reactant complex of the gas-phase reaction HfCpCl3 + SiF(OH)(OSiH3)2 → Hf(OSiF(OSiH3)2)Cl3 + CpH, singlet; second reactant: a molecular model of a silanol beside a fluoride; surface modeled: silica; PW6B95-D3(BJ)//ωB97X-D3(BJ) (remark: not checked against measurements); 298 K enthalpy referenced to the isolated reactants -62.2 kJ mol⁻¹
the gas-phase reaction As(NEt2)3 → AsH(NEt2)2 + EtN=CHMe; CCSD(T)//PBE0-D3(BJ) (remark: not checked against measurements); ΔH^‡(298 K), single step 303.9 kJ mol⁻¹
alpha-quartz silicon(IV) oxide, B-B pair (B_Si–B_Si), lowest-energy configuration for each charge state; r²SCAN (remark: the pair may not be bound; not checked against measurements); charge-state -2 relaxation volume, Fermi level pinned to the valence band edge -27.5 Å3; Ω_rel for q = -2 with E_F at the conduction-band minimum -57.3 Å3; linear strain dependence of the formation energy under in-plane biaxial tension on (001), defect charge -2, Fermi level pinned at the valence band edge 92 meV/%; dE_f/dε for uniaxial stress ∥ [100] (ε > 0 in tension, q = -2, E_F = E_VBM, min. over orientations) 26 meV/%; formation energy change per unit tensile strain under [100] uniaxial stress, highest value over orientations, q = -2, E_F at the valence band maximum 60 meV/%
OSG network (SiCOH) of composition Si22C22O33H66 with as many CH3 groups as silicon atoms, reaction Si-O + HF → Si-F + H-O of one molecule with one Si-O bond, in the final state after cleaving one typical 1.63 Å bond of a 148° Si–O–Si bridge, attacked Si center with 3 O and 1 C ligands, leaving O linked to 2 Si; r2SCAN+rVV10 (remark: the glass is a bond-switching model); distance between the attacked Si and the leaving O 3.01 Å; d(Si–F) between the attacked atom and the F from the molecule 1.60 Å; separation between the incoming molecule's F and the transferred H 3.00 Å; distance of the transferred hydrogen atom from the leaving oxygen atom 0.97 Å
gas-phase reaction e + Sn(OH)4 → OH⁺ + Sn(OH)3 + 2e; ωB97M-V//ωB97X-D3(BJ) (remark: not checked against measurements); 0 K thermochemical threshold energy 16.72 eV
IGZO (ZnInGaO4) in R3m, rhombohedral, Au substitutional on Zn (Au_Zn), ordered cell, defect charge +1, defect density 1e20 cm⁻³, relaxation time approximation at 300 K, scattering by free carriers not included; r2SCAN + T-matrix and Boltzmann transport (remark: this method missed its lab check on dopants that give free carriers; the defect's scattering is probably a little low; the real, disordered material conducts heat much less well); frequency up to which the spectral thermal conductivity integrates to 50% of κ_lat 1.3 THz; MFP below which phonons contribute 50% of the lattice thermal conductivity 250 nm
Ba-substituted Pbca ZrO2 (antipolar orthorhombic), Ba/(all cations) = 9.38%, compensating O vacancy site fraction = 4.69%, zero stress, one Zr29Ba3O61 special quasirandom structure (SQS); PBEsol (remark: not checked against measurements; the polar phase is strongly distorted); energy relative to the polar o-phase (Pca2_1) -1.9 meV per formula unit
clean W(110) surface, MoF6 adsorbed on a full inhibitor layer of butanethiol (bound by BuSH → C4H9* + S* + ½ H2; 2.7 per nm²), lateral cell area: 1.48 nm²; r2SCAN+rVV10 (remark: the inhibitors move aside, over an unknown barrier); closest F···W contact, F of the molecule to W of the surface 2.08 Å; elevation of the precursor's Mo above the highest non-hydrogen atom of the undisturbed layer -0.8 Å; sum of the Bader net atomic charges over the adsorbed molecule -1.57 e
nickel monoaluminide (NiAl) in Pm-3m, cubic, free-standing [111] NW (diameter 1.07 nm), 38 atoms per unit cell, composition Al19Ni19, T = 300 K, transport along the wire axis, projected onto atomic spheres; r²SCAN; relative contribution of under-coordinated atoms to the ballistic conductance 63.0 %
reaction TiBr* + H* → Ti* + HBr* on Si-terminated C49-TiSi2(021) (axes a < c < b); RPBE//rev-vdW-DF2 (remark: only an estimate, as no saddle converged; the top lies below the separated reactants or products); activation barrier with respect to the separately adsorbed reactants 2.25 eV
bare RuAl(110) surface, surface Ru atom (bonded to 6 Al and 4 Ru, and to N of the adsorbate; 0.2 Å above the adsorbate-free surface's top heavy atom) beside intact adsorbed HNEt2, coverage 1.00 × 10¹⁴ cm⁻²; RPBE ΔSCF on r2SCAN+rVV10 geometries (remark: its lab check passed, but had no case like this); ΔBE(Ru 3d5/2) vs. the substrate peak 0.15 eV
reaction Mo(HN(CH3)2)(N(CH3)2)2(NH)* → Mo(N(CH3)2)2(NH)* + HN(CH3)2* on Mo/N-terminated β-Mo2N(001); r2SCAN+rVV10//rev-vdW-DF2 (remark: this method puts whole depositions too far uphill); energy of reaction with all species adsorbed separately -0.30 eV